Formula & Symmetry & Functional & B_R (300 K, PBEsol) [GPa] \\
\hline
As1 Ni1 P1 Tb2 & P63/mmc & PBEsol, Reuss's bound at 300 K & 108 \\
Ni1 P2 Pd1 Tb1 & I-4m2 & PBEsol, Reuss's bound at 300 K & 146.6 \\
B2 C2 Tb1 & P4/mbm & PBEsol, Reuss's bound at 300 K & 159 \\
Ta1 W1 & Pm-3m & PBEsol, Reuss's bound at 300 K & 257 \\
Nb5B3C & Cmcm & PBEsol, Reuss's bound at 300 K & 252.3 \\
Ag5 Hg1 In1 Pd1 & P4/mmm & PBEsol, Reuss's bound at 300 K & 108 \\
Al3 Ge4 La2 & Cmce & PBEsol, Reuss's bound at 300 K & 73 \\
B14 Rh2 Y3 & P2/m & PBEsol, Reuss's bound at 300 K & 192.4 \\
As1 Sb1 Ta1 & C2/m & PBEsol, Reuss's bound at 300 K & 117 \\
Ca3 Er1 Ga2 & Pmc21 & PBEsol, Reuss's bound at 300 K & 31.4 \\
In1 Na1 Pd2 & I4/mmm & PBEsol, Reuss's bound at 300 K & 92 \\
TaSb & P-6m2 & PBEsol, Reuss's bound at 300 K & 132 \\
C1 Ge3 Hf3 Nb2 & P63/mcm & PBEsol, Reuss's bound at 300 K & 173.5 \\
Ru1 Sb1 Ta1 & F-43m & PBEsol, Reuss's bound at 300 K & 189 \\
Al1 Si1 Ti1 & Cmcm & PBEsol, Reuss's bound at 300 K & 120.8 \\
P4 Pd1 & P21/c & PBEsol, Reuss's bound at 300 K & 95 \\